First-principles data

When TiGeC2 (P63mc, No. 186) (at 6 GPa) is calculated with r²SCAN, the calculated bandgap is 1.5 eV. When GeSi2 (C2/m, No. 12) (-3% biaxial strain in the (001) plane) is calculated with GFN1-xTB (tight binding), the atomic volume is 22 Å3/atom. When GeSb2Te4 (R-3m, No. 166) (+1% biaxial strain in the (10-10) plane) is calculated with PBE (remark: doubtful), the average DOS within approximately ±0.2 eV of the Fermi level is 0.285 states/eV per atom. When MoP (P-6m2) (+1% biaxial strain in the (10-10) plane) is calculated with r²SCAN, the average DOS within approximately ±0.2 eV of the Fermi level is 0.372 states/eV per atom, the average electron speed at the Fermi level is 6.391 10⁵ m/s, the energy relative to the unstrained structure is 4.099 meV per atom and the ⟨σ∥⟩ (tension positive) is 4.677 GPa.